Computed values

At the GGA-PBEsol level, Te (tellurium) (Pm-3m) (remark: doubtful) shows an electron-phonon coupling parameter of 1.210 and a mean free path l_e of conduction electrons at 300 K of 4.710 nm.